First-principles data

[PBE+D3(BJ)] hexagonal ReMo₂NbS₈ (space group P-6m2, no. 187), (0001) biaxial strain, ε = -1%: net moment = 0.04 μB per atom
[PET-OMAD-S (machine-learned potential)] monoclinic AlIn₂NAs₂ (space group Cm, no. 8) (remark: without LO-TO splitting): top optical phonon = 668 cm⁻¹